compound	space group	case	theory	remark	result
Cl⁻ formation from gaseous HfCl4 by electron-induced ion-pair dissociation, leaving HfCl3⁺	-	-	CCSD(T)//ωB97X-D3(BJ)	not checked against measurements	thermochemical threshold at 0 K 9.47 eV
amorphous HfO2 with 6.7 OH per nm²	-	reaction Ru(tmm)(CO)3 → Ru(tmm)(CO)2* + CO (Ru(tmm)(CO)3 = tricarbonyl(trimethylenemethane)ruthenium) at a full inhibitor layer of bis(dimethylamino)dimethylsilane (bound by SiMe2(NMe2)2 + H* → SiC4H12N* + C2H7N; 1.7 per nm²), 1.19 nm² cell, gas at 10 Pa	transition-state theory on HSE06-D3(BJ)//r2SCAN+rVV10	not checked against measurements; one patch of a glass that a learned potential made; with estimated vibrations	Arrhenius activation energy at 250 °C, relative to the adsorbed state 1.97 eV; log k (base 10, k in s⁻¹) for the surface reaction from the adsorbed state at 250 °C -5.8; log10 of the backward rate constant (s⁻¹) at 250 °C 12.0; log10 of the reaction probability at 250 °C -18.6
a-InGaZnO4 containing one V_O (cooling rate = 3 K/ps)	-	-	DD-PBE0	a learned potential made the glass; not checked against measurements; some of its traps are shallow in r2SCAN, and may ionise in a larger cell	inter-sample standard deviation of the +2/0 thermodynamic charge transition level, between the lowest-energy sites of each charge state 0.17 eV
hydroxylated wurtzite ZnO(0001) (5.6 bridging OH per nm²) with adsorbed MoO2Cl2	-	non-dissociative adsorption, θ = 0.92 nm⁻²	RPBE-D3//r2SCAN+rVV10	not checked against measurements; partly dissociated, with a bond stretched by over 18%; the slab has an unscreened polarization field; a bond of the surface opens	E_slab+ads − E_slab − E_ads,free -3.52 eV
polar orthorhombic (Pca21) ZrO2 with La on 3.12% of the cation sites and Ta on 3.12% of the cation sites	-	zero stress, single Zr30LaTaO64 SQS, homogeneous polarization switching via the tetragonal phase	LDA	not checked against measurements	switching barrier Eb 34.4 meV per formula unit; E_reversed − E_initial (dopants fixed in place) -4.0 meV per formula unit; spontaneous polarization Ps (half the switched charge along c) 55.4 μC/cm²
β-Si3N4(0001) with 6.0 NH2 and 6.0 NH per nm²	-	reaction N-GaMe2* + NH3 → N-GaMe(NH2)* + CH4 (co-reactant's ligand exchange; following N-H* + GaMe3 → N-GaMe2* + CH4; the grafted Ga is bonded to one N and one NH2 of the surface), 1.50 nm² cell	rev-vdW-DF2//r2SCAN+rVV10	r2SCAN+rVV10 missed its lab check on barriers	activation barrier relative to the adsorbed state 1.56 eV; transition-state energy relative to the separated reactants 1.13 eV; ΔE‡_rev (referenced to an intermediate) 1.90 eV
Ti at the Σ13 symmetric tilt grain boundary of fcc Cu with boundary plane (510) and tilt axis [001]	-	solute coverage of one atom per 0.98 nm²	RPBE	only its sign in r2SCAN was checked against measurements	change in ideal work of separation per segregant atom, Rice-Wang thermodynamic model, segregant at its most favourable site on either fracture surface (negative if embrittling) 0.41 eV
the reaction ScCl3* → ScCl2* + Cl* on Al/Sc-terminated Al3Sc(111) precovered with 16.4 Al per nm²	-	1.16 nm² cell	harmonic transition-state theory on r2SCAN+rVV10//rev-vdW-DF2	the same calculation in rev-vdW-DF2 missed its lab check on clean surfaces' barriers; the barrier may be too high, as the path starts above the reactants' lowest state; the surface itself rearranges; the layer rearranges into a lower form than its reference; may be too fast, as any rise to the separated fragments isn't counted	log10 of the fraction of gas-phase collisions with the surface that lead to reaction at 300 °C 0.0
an isolated pair of neutral As and Zr atoms	-	lowest electronic state found, classical scattering by the repulsive part of the potential, by centre-of-mass energy	scalar-relativistic CCSD(T)	not checked against measurements	momentum-transfer cross section at 100 eV 4.55 Å²; momentum-transfer cross section at 300 eV 2.78 Å²; momentum-transfer cross section at 1000 eV 1.48 Å²; momentum-transfer cross section at 3000 eV 0.790 Å²
the reaction NH3* + I* → NH2* + HI* on Al-terminated Al3Ti(110)	-	-	harmonic transition-state theory on rev-vdW-DF2	this method missed its lab check on barriers	log10(k_rev/s⁻¹) at 300 °C, per site at unit coverages 9.1
N at the [1-10]-tilt Σ11 (113) symmetric grain boundary in fcc Ir	-	interstitial, 8.16 solute atoms/nm²	r²SCAN	-	nearest-neighbour N–Ir spacing (minimum) 1.90 Å; Bader charge qB of the N impurity -0.96 e; solute-induced expansion normal to the boundary (relative to the clean boundary) 0.41 Å
gaseous VCl3(NCO)⁺	-	cation of: trichloro(isocyanato)vanadium	ωB97M-V//ωB97X-D3(BJ)	-	ground-state spin multiplicity (2S + 1) 1
Σ17 (223)[1-10] symmetric tilt grain boundary in rock-salt TaC	-	-	r2SCAN + Landauer transport	this method missed its lab check on pure metals' clean boundaries; may not be converged	area-specific resistance 1.25 fΩ m²; R̄ 58.5 %; Landauer conductance per unit cross-sectional area 0.4692 ×10¹⁵ S/m²
(2×1) Si(001) with H termination everywhere else	-	band of the wag of AsH2 bonded to Ge (one mode per cell) at the reacting site after the step AsH3(g) → AsH2* + H* (at the two atoms of one dimer (bare Ge and bare Ge)), lateral cell size 2.4 nm²	GGA-PBEsol	the product may have lower forms	band position (harmonic approximation) 561 1/cm
Ru substituting for Ni at the Σ5 (310)[001] symmetric tilt grain boundary in NiAl with the CsCl structure	-	solute coverage of one atom per 0.78 nm²	GGA-PBEsol	not checked against measurements	E_seg at the most stable segregation site, relative to a substitutional site in bulk NiAl (negative if bound) -0.36 eV
transition state of the gas-phase ligand exchange Ir(acac)(cod) + Si2H6 → IrH(cod) + CH3C(O)CHC(CH3)OSiH2SiH3	-	singlet path, step 2 of 2; acac: acetylacetonate, cod: 1,5-cyclooctadiene	ωB97X-D3(BJ)	-	Si–O distance (bond formed in the reaction) 1.84 Å; MBO of the Si–O bond that forms in the reaction 0.65
amorphous Ga-Zn oxide (Ga:Zn = 5:1)	-	Zn atom (bonded to 4 O; 2.86 Å from the defect) at an O vacancy (charge +2; the missing O was bonded to 1 Ga and 2 Zn; nearest metals Ga at 2.3 Å, Zn at 2.9 Å, Ga at 2.9 Å, Zn at 2.9 Å and Ga at 3.3 Å)	LAK on r2SCAN geometries	such values missed their lab check; a learned potential made the glass; the sign means little, as η is near 1	⁶⁷Zn C_Q -24.6 MHz
magnesium aluminate spinel	Fd-3m, No. 227	aluminum-site gallium (GaAl)	r2SCAN with HSE06 band edges	a charge may not be stable; the host's gap may be too narrow	charge-state transition level (2-/0) referenced to the VBM 7.07 eV; charge-state transition level (2-/0) under the CBM 0.12 eV
OH-terminated amorphous SiO2 (4.1 OH nm⁻²)	-	surface Si atom (bonded to 3 O, and to O of the adsorbate; 1.8 Å below the adsorbate-free surface's top heavy atom) beside the adsorbed product of the step OH* + MeSO3H → O3SMe* + H2O, θ = 0.69 nm⁻²	HSE06 ΔSCF on r2SCAN+rVV10 geometries	its lab check passed, but had no case like this; one small patch, and a learned potential made the glass; the surface is metastable, as it has a lower form; the product may have lower forms	Si 2p3/2 XPS peak position on a binding-energy scale zeroed at the adsorbate-free surface's vacuum level and calibrated with one measured line 109.42 eV; Si 2p3/2 core-level shift with respect to the substrate line 0.51 eV
amorphous phase of In-Ga-Zn-O with 1:3:6 cation stoichiometry	-	Zn atom (bonded to 4 O; 3.63 Å from the defect) at interstitial H (charge -1; as H on metal; nearest metals Ga at 1.6 Å, Ga at 2.3 Å, Zn at 2.6 Å, Zn at 3.1 Å and Zn at 3.3 Å)	r²SCAN	not checked against measurements; a learned potential made the glass; usually not the lowest form at this charge; without the cell's charged background, about 0.2 eV higher per unit of positive charge; with the core hole its sign may differ	initial-state Zn 1s core-level binding energy shift relative to the Zn average in the defect-free film -0.67 eV; initial-state zinc 1s core-electron binding energy minus that of the same atom without the defect -0.15 eV
CHC adsorbed on Rh(111) precovered with 6.0 CH3C per nm²	-	1.01 nm² cell	rev-vdW-DF2	-	net Bader charge of the adsorbate -0.53 e; ΔWF on adsorption -0.08 eV; highest unscaled harmonic adsorbate frequency ω_max 3021 1/cm
hexagonal close-packed ruthenium	-	zirconium–vacancy pair (VRu–ZrRu), in the lowest-lying minimum on its diffusion path	GGA-PBEsol	a rival form or path lies close; this method missed its lab check	lowest eigenvalue of the elastic dipole tensor (positive for lattice expansion) 0.1 eV; intermediate eigenvalue of the elastic dipole tensor (positive for lattice expansion) 3.0 eV; largest principal value of the elastic dipole tensor (positive for lattice expansion) 10.4 eV
gaseous ScOF	-	name: fluorooxoscandium	CCSD(T)//ωB97X-D3(BJ)	not checked against measurements	vertical ionisation energy (VIE) 10.17 eV; adiabatic ionization energy 9.46 eV; E(neutral) − E(anion) with both at the neutral equilibrium geometry 1.19 eV; adiabatic EA 1.30 eV; VDE of the anion 1.31 eV
CH3NCH adsorbed on N-terminated ε-TaN(10-11)	-	-	RPBE//rev-vdW-DF2	the same calculation in rev-vdW-DF2 missed its lab check	formation energy w.r.t. CH4(g) + NH3(g) + H2(g) 1.31 eV